Simulation summary

We ran r2SCAN+rVV10 on MoOCl4 adsorbed on (110) face of tungsten with a half monolayer of atomic oxygen adsorbed in threefold hollow positions (2×1 periodicity) (cell footprint 1.13 nm²) (remark: a structure isn't fully relaxed; includes a rearrangement of the surface) and found that its minimum interatomic distance between Mo of the adsorbed molecule and W of the substrate surface is 2.78 Å, its minimum interatomic distance between O of the adsorbed molecule and W of the substrate surface is 2.04 Å, its minimum interatomic distance between Cl of the adsorbed molecule and W of the substrate surface is 2.46 Å, its adsorption-induced elongation of the molecule's longest-stretched Mo-O bond is 18 % and its q$_{Bader}$ of the adsorbed molecule is -1.55 e.